Simulation summary

Formula & Space group & Case & Functional & Result \\
\hline
Li2NiSi & P4/nmm & - & r2SCAN meta-GGA & net moment 0.0 μB per atom \\
Al1 Ta1 Ti1 & P6$_3$/mmc, no. 194 & - & r2SCAN meta-GGA & net moment 0.0 μB per atom \\
F1 Mn1 O3 P1 & P6$_3$mc, no. 186 & compare: mixture & RPBE & band gap in RPBE 2.94 eV \\
K1 Pb2 S3 Tl1 & Pm, no. 6 & - & r2SCAN meta-GGA & density 5.86 g/cm³; cohesive energy 3.24 eV/atom \\
Rh1 Sn4 & P4/mmm, no. 123 & - & r2SCAN meta-GGA & volume 24 Å³ per atom \\
Be3 Co4 Si1 & Im-3m, no. 229 & - & r2SCAN meta-GGA & shear modulus 160 GPa; Young's modulus 391 GPa \\
Ga1 Lu1 O6 Te1 & P312, no. 149 & - & HSE06 hybrid DFT & net moment 0.0 μB per atom \\
Al7 Pt6 Ti2 & R-3, no. 148 & - & r2SCAN meta-GGA & energy of formation -1.0 eV per atom \\
Ba2 Br6 Ca1 & Fm-3m, no. 225 & - & GGA-PBE & computed band gap 3.4 eV \\
Lu3InSe6 & C2/m & - & r²SCAN+rVV10 & computed least direct gap 1.56 eV \\
O4 Ti3 & I4$_1$/a, no. 88 & - & r²SCAN+U & net moment 0.0 μB per atom \\
Cr1 Na3 O4 & I-42m, no. 121 & - & r2SCAN meta-GGA & largest atomic moment 0.76 μB; magnetisation 0.10 T; lead of parallel spins over the best other order 0.0 meV per magnetic atom \\
Cs2NaCuCl4 & Fddd & - & GGA-PBE & volume 34 Å³ per atom \\
B1 Re1 Ta1 & Cmcm, no. 63 & - & GGA-PBE & density 16.66 g/cm³; cohesive energy 7.91 eV/atom; states at Fermi level 0.58 per eV per atom \\
Ba1 Ga3 Ni5 & Cmcm, no. 63 & - & r2SCAN meta-GGA & volume 16 Å³ per atom \\
Li2Fe5O8 & C2/m & - & r2SCAN meta-GGA & largest atomic moment 3.69 μB; magnetisation 0.31 T; size of the spin polarisation at Fermi level 100 %; lead of parallel spins over the best other order -288 meV per magnetic atom \\